Calculated properties

We ran rev-vdW-DF2//r2SCAN+rVV10 on CoCp(CO)2 adsorbed on bare GaAs(110) (coverage 0.74 per nm², intact) (remark: the same calculation in r2SCAN+rVV10 missed its lab check) and found that its adsorption energy (negative if bound) is -0.56 eV.
We ran rev-vdW-DF2//r2SCAN+rVV10 on HCOOH on Si0.5Ge0.5(100) where every dimer has OH on its Si atom and H on its Ge atom, these alternating sides along the row (undissociated, 0.82 molecules/nm²) (remark: not checked against measurements; one random arrangement of the alloy) and found that its adsorption energy (negative if bound) is -0.78 eV.
We ran rev-vdW-DF2 on CO adsorbed on Al/Ru-terminated RuAl(110) (remark: this method missed its lab check) and found that its adsorption energy E_ads (negative = bound) is -2.26 eV and its formation energy taking CH4(g), H2O(g) and H2(g) as reference states is 0.49 eV.
When IrCl3 adsorbed on Ir(111) precovered with 7.8 Cl per nm² (1.03 nm² cell) is calculated with rev-vdW-DF2 (remark: this method missed its lab check on clean surfaces; the layer rearranges into a higher form than its reference, and a lower one may exist; an adsorbed state may be short-lived; the search may have missed a lower arrangement of the layer), the adsorption energy E_ads (negative = bound) is -2.41 eV.
We ran rev-vdW-DF2 on the SiH2I2 adsorbate on the CoSi(100) slab with mixed Co–Si termination and a pre-existing I adlayer of 5.1 atoms/nm² (1.17 nm² surface supercell) (remark: this method missed its lab check on clean surfaces; it may split as it lands; the search may have missed a lower arrangement of the layer) and found that its adsorption energy E_ads (negative = bound) is -0.38 eV.
We ran r2SCAN+rVV10 on CoCp(CO)2 adsorbed on 4H-SiC(0001), with one H on each top Si atom (undissociated, 1.02 molecules/nm²) (remark: not checked against measurements) and found that its adsorption energy (negative if bound) is -0.41 eV.
We ran r2SCAN+rVV10 on N2 on clean In0.5Ga0.5As(110) (undissociated, 0.69 molecules/nm²) (remark: this method missed its lab check; the alloy is an ordered stand-in) and found that its adsorption energy (negative if bound) is -0.19 eV.
When I-precovered Mo(110) (6.2 I per nm²) with adsorbed CO (1.12 nm² surface supercell) is calculated with RPBE//rev-vdW-DF2 (remark: the same calculation in rev-vdW-DF2 missed its lab check on clean surfaces), the adsorption energy E_ads (negative = bound) is -1.12 eV and the adsorption energy penalty vs. the clean surface (positive = weaker binding) is 0.33 eV.